According to hybrid DFT (HSE06), In3ZrCl7 (Cm) has a calculated VBM–CBM gap of 2.53 eV.
At the hybrid DFT (HSE06) level, rock-salt BaTe shows a calculated VBM–CBM gap of 2.30 eV.